First-principles data

FeNi<sub>4</sub>Pt<sub>3</sub> (Immm, #71) by DFT (LDA) -> net magnetic moment μ 0.83 μ_B/atom
Si<sub>2</sub>Ta (P3<sub>1</sub>12, #151), Mn atom occupying a Ta lattice site (Mn<sub>Ta</sub>), 1 out of 9 by DFT-HSE06 -> substitution energy 3.31 eV
CsF<sub>6</sub>I (R-3, #148), (11-20) surface, film 16.2 angstroms in thickness by HISS -> theoretical minimum direct band gap 6.234 eV
CoGaMo (I4mm, #107) by DFT-PBEsol -> longitudinal wave velocity of the polycrystalline aggregate 5.984 km/s, isotropic aggregate V<sub>S</sub> 3.125 km/s, Debye temperature derived from elastic moduli 444.5 K
rhombohedral GeO<sub>4</sub>Zn<sub>2</sub>, neutral O monovacancy (V<sub>O</sub>) (site 3 of 4), pure-element reservoirs, 42-atom supercell by DFT-HSE06 -> E<sub>form</sub> 3.98 eV
MnRuSiTi (F-43m, #216), neutral Ru antisite on the Ti site (Ru<sub>Ti</sub>), 32-atom supercell by DFT-r2SCAN -> average outward displacement of the defect's nearest neighbors -0.003 angstrom, maximum host-atom displacement 0.059 angstrom
CdMg<sub>3</sub>Se<sub>6</sub>Zn<sub>2</sub> (Cm, #8), neutral Mg monovacancy (V<sub>Mg</sub>) (site 1 of 3), 36-atom supercell by DFT-PBEsol (remark: doubtful: the moment doesn't fit the electron count, so bands are partly filled on this k-mesh) -> total spin moment per cell 1.25 μ_B, maximum atom-resolved spin moment 0.180 μ_B
Au<sub>4</sub>LiPd<sub>2</sub> (Immm, #71) by DFT-HSE06 -> theoretical bandgap energy 0.00 eV
Ta2CrS6 (C2/m), neutral S vacancy (next to 2 Cr and 1 Ta), 36-atom cell, from the pure elements by DFT-HSE06 (remark: doubtful: it includes the strain energy of another functional's geometry) -> E<sub>form</sub> 2.07 eV
Cs<sub>4</sub>GePb<sub>3</sub>Sb<sub>4</sub> (Cm, #8) by DFT-HSE06 -> theoretical bandgap energy 0.49 eV
FrK<sub>2</sub>NbO<sub>4</sub> (I-42m, #121) by DFT-HSE06 -> theoretical max. energy gap near E<sub>F</sub> 5.144 eV, theoretical HOMO-LUMO gap 5.144 eV
bct Si (I4/mmm, #139) by mBJ -> theoretical bandgap energy 0.99 eV; vs measured: Si (cubic, Fd-3m): band gap 1.12 eV (298 K)
In<sub>8</sub>Zn (I4/mmm, #139), (101) surface, film 8.2 angstroms in thickness by DFT-r2SCAN (remark: doubtful: it includes the strain energy of another functional's geometry) -> surface energy σ 0.34 J m-2
ClF<sub>3</sub>O<sub>6</sub>Te<sub>4</sub> (P1, #1) by r²SCAN+D3(BJ) -> cell volume per atom 15.6 Å³/atom
CuZn3InS5 (P1) by SCAN0 -> theoretical max. energy gap near E<sub>F</sub> 3.110 eV, theoretical HOMO-LUMO gap 3.110 eV
fluorite CaF<sub>2</sub> by DFT-PBEsol -> absorption edge at α = 10 μm⁻¹ 8.377 eV, R at 589 nm 4.484 %, n at 589 nm 1.537, imaginary part of the refractive index at 589 nm 0.000, n at 193 nm 1.690, imaginary part of the refractive index at 193 nm 0.000; vs measured: refractive index 1.43 (fluorite, at 1000 nm)
ordered VSnS<sub>2.5</sub>Se<sub>1.5</sub> (Cm, #8), ultrathin sheet, 2 layers thick by r²SCAN+D3(BJ) -> energy of cleavage 0.36 J m-2
orthorhombic Se<sub>2</sub>Si (Ibam, #72), Mn atom occupying a Si lattice site (Mn<sub>Si</sub>), 1 out of 12 by r²SCAN+D3(BJ) -> total spin moment per cell 3 μ_B, maximum atom-resolved spin moment 3.282 μ_B
Pb5SnS5Se (P3m1), Ag substituting for Sn, 1 in 4 by WC (remark: doubtful: it includes the strain energy of another functional's geometry) -> substitution energy 1.06 eV
CNTa<sub>2</sub> (P-6m2, #187), neutral native N interstitial (N<sub>i</sub>), pure-element reservoirs, 32-atom supercell by DFT-PBEsol -> E<sub>form</sub> -0.73 eV
Pd<sub>5</sub>Pt<sub>2</sub> (C2/m, #12) by DFT-r2SCAN -> N(E) within ~0.4 eV of E<sub>F</sub> 1.603 states/eV per atom
tetragonal spinel MnO<sub>4</sub>V<sub>2</sub> (I4<sub>1</sub>/amd, #141), Cu atom occupying a Mn lattice site (Cu<sub>Mn</sub>), 1 out of 4 by DFT-HSE06 (remark: not the ground state) -> total spin moment per cell 30 μ_B, maximum atom-resolved spin moment 4.532 μ_B
BrCl<sub>3</sub>W (C2/m, #12), Se atom occupying a Br lattice site (Se<sub>Br</sub>), 1 out of 6 by rVV10 -> substitution energy 1.10 eV
Ca3Pd, (010) film, about 10 Å thick, with Sr for the outermost Ca by DFT-r2SCAN -> electron work function 2.48 eV